DFT results

According to r²SCAN molecular dynamics, one impact of a neutral 25 eV Kr atom on clean Mo(110) (incident along the normal, aimed at a point 0.1 Å from the highest Mo atom, on a line that passes 0.10 Å from Mo at the top and 1.47 Å from Mo 2.1 Å below the top, slab at 0 K, depths below the host's highest atom, negative above it) (remark: one trajectory, not a mean) has a kinetic energy of the slab (at 1.3 fs) of 0.00 eV, a kinetic energy of the slab (at 9.8 fs) of 0.00 eV, a kinetic energy of the slab (at 18.4 fs) of 0.00 eV, a kinetic energy of the slab (at 27 fs) of 0.01 eV, a kinetic energy of the slab (at 36.4 fs) of 1.24 eV and a kinetic energy of the slab (at 41 fs) of 6.64 eV.
At the r²SCAN molecular dynamics level, one impact of a neutral 25 eV Ne atom on single free layer of graphene (incident along the normal, aimed at a point 0.1 Å from the highest C atom, on a line that passes 0.10 Å from C at the top and 1.36 Å from C at the top, slab at 0 K, depths below the host's highest atom, negative above it) (remark: one trajectory, not a mean) shows a kinetic energy of the slab (at 0.8 fs) of 0.00 eV, a kinetic energy of the slab (at 5 fs) of 0.00 eV, a kinetic energy of the slab (at 9.3 fs) of 0.09 eV, a kinetic energy of the slab (at 14.7 fs) of 3.36 eV, a kinetic energy of the slab (at 15.8 fs) of 5.26 eV and a kinetic energy of the slab (at 35.3 fs) of 9.22 eV.
At the r²SCAN molecular dynamics level, one impact of a neutral 25 eV Ar atom on monolayer of WSe2 (incident along the normal, aimed at a point 0.1 Å from the middle of the widest gap between the top atoms, on a line that passes 1.81 Å from Se at the top and 1.94 Å from Se at the top, slab at 0 K, depths below the host's highest atom, negative above it) (remark: one trajectory, not a mean) shows a kinetic energy of the slab (at 1.2 fs) of 0.00 eV, a kinetic energy of the slab (at 7.1 fs) of 0.00 eV, a kinetic energy of the slab (at 13.1 fs) of 0.00 eV, a kinetic energy of the slab (at 19.2 fs) of 0.06 eV, a kinetic energy of the slab (at 26.1 fs) of 0.66 eV and a kinetic energy of the slab (at 27.7 fs) of 0.99 eV.
According to r²SCAN molecular dynamics, one impact of a neutral 25 eV Ar atom on α-quartz SiO₂(0001) with 9.7 geminal silanols per nm² after 9.7 OH per nm² were exchanged for Cl (incident along the normal, on a line that passes 1.93 Å from Cl 0.7 Å above the top and 0.54 Å from O 1.4 Å below the top, slab at 0 K, depths below the host's highest atom, negative above it) (remark: the total energy wasn't well conserved; one trajectory, not a mean) has a kinetic energy of the slab (at 39.6 fs) of 4.64 eV, a kinetic energy of the slab (at 116.7 fs) of 9.97 eV, a kinetic energy of the slab (at 228.9 fs) of 9.46 eV, a kinetic energy of the slab (at 354.8 fs) of 5.68 eV and a kinetic energy of the slab (at 518.5 fs) of 4.52 eV.